Computed values

amorphous InGaZnO4, In atom (neighbours O at 2.05, 2.09, 2.13, 2.13 and 2.22 Å; nearest metal Zn at 2.95 Å; 2.86 Å from the defect) at interstitial H (charge 0; as H on metal; nearest metals Zn at 1.7 Å, In at 1.9 Å, Ga at 2.8 Å, Zn at 2.8 Å and In at 2.9 Å)
functional: r2SCAN
remark: a learned potential made the glass; the structure isn't a minimum in HSE06; this method's Ga and In couplings were 30 to 70% too small in two measured radicals; the isotropic part lacks core polarization; this form is never the stable one in HSE06
A_iso(¹¹⁵In): -27.4 MHz
¹¹⁵In hyperfine coupling tensor principal component (smallest in magnitude): -27.0 MHz
¹¹⁵In hyperfine coupling tensor principal component (intermediate in magnitude): -27.5 MHz
¹¹⁵In hyperfine interaction along the principal axis of strongest coupling: -27.8 MHz

a-InGaO (In:Ga = 1:5), In atom (neighbours O at 2.10, 2.10, 2.15, 2.24, 2.25 and 2.32 Å; nearest metal Ga at 2.92 Å; 4.6 Å from the defect) at interstitial H (charge 0; as H on metal; nearest metals Ga at 2.2 Å, In at 2.8 Å, Ga at 2.8 Å, Ga at 3.0 Å and Ga at 3.1 Å)
functional: r2SCAN
remark: a learned potential made the glass; the structure isn't a minimum in HSE06; this method's Ga and In couplings were 30 to 70% too small in two measured radicals; the isotropic part lacks core polarization; this form is never the stable one in HSE06
A_iso(¹¹⁵In): 38.0 MHz
¹¹⁵In hyperfine coupling tensor principal component (smallest in magnitude): 35.7 MHz
¹¹⁵In hyperfine coupling tensor principal component (intermediate in magnitude): 35.9 MHz
¹¹⁵In hyperfine interaction along the principal axis of strongest coupling: 42.4 MHz

amorphous In-Ga-Zn oxide (In:Ga:Zn = 2:3:1), In atom (neighbours O at 2.01, 2.08 and 2.10 Å; nearest metal In at 3.16 Å; 1.67 Å from the defect) with the most spin in its sphere at an O vacancy (charge +1; the missing O was bonded to 3 In; nearest metals In at 1.7 Å, In at 2.2 Å, In at 2.3 Å, Ga at 3.1 Å and Zn at 3.4 Å)
functional: r2SCAN
remark: not checked against measurements; a learned potential made the glass; this method's Ga and In couplings were 30 to 70% too small in two measured radicals; the isotropic part lacks core polarization; this form is never the stable one in HSE06
A_iso(¹¹⁵In): 2831 MHz
¹¹⁵In hyperfine coupling tensor principal component (smallest in magnitude): 2747 MHz
¹¹⁵In hyperfine coupling tensor principal component (intermediate in magnitude): 2753 MHz
¹¹⁵In hyperfine interaction along the principal axis of strongest coupling: 2994 MHz

amorphous In-Ga-Zn-O (In:Ga:Zn = 3:1:2), In atom (neighbours O at 2.13, 2.17, 2.20, 2.20, 2.26 and 2.27 Å; nearest metal Zn at 3.18 Å; 4.9 Å from the defect) at an O vacancy holding one H (charge 0; as H on metal; the missing O was bonded to 3 In; nearest metals In at 2.0 Å, In at 2.2 Å, In at 2.4 Å, Zn at 3.4 Å and Zn at 3.5 Å)
functional: r2SCAN
remark: not checked against measurements; a learned potential made the glass; it may ionize in a larger cell; this method's Ga and In couplings were 30 to 70% too small in two measured radicals; the isotropic part lacks core polarization; this form is never the stable one in HSE06
A_iso(¹¹⁵In): 85.6 MHz
¹¹⁵In hyperfine coupling tensor principal component (smallest in magnitude): 84.7 MHz
¹¹⁵In hyperfine coupling tensor principal component (intermediate in magnitude): 84.8 MHz
¹¹⁵In hyperfine interaction along the principal axis of strongest coupling: 87.2 MHz